First-principles data

1. an O vacancy near the interface of amorphous ZrO2 on amorphous Al2O3, 4.2 Å into the amorphous Al2O3 from interface 2, at a site bonded to 3 Al: DFT-HSE06 (remark: one site in one model; a metastable level; this method missed its lab check) defect level (+1/0) above E$_V$ of a-ZrO$_2$ 3.39 eV, (+1/0) charge transition level below the CBM of amorphous ZrO$_2$ 1.67 eV, defect level (+1/0) above E$_V$ of a-Al$_2$O$_3$ 3.14 eV, (+1/0) charge transition level below the CBM of amorphous Al$_2$O$_3$ 2.30 eV